{"formula": "VZn₂CdGa₃", "sg": "C2/m", "xc": "GAM", "remark": "doubtful: the cell and its end members may not have kept one structure", "formation energy referenced to the R3̄m phases of VZn₃Ga₃ and VCd₃Ga₃ [meV atom⁻¹]": 17.09}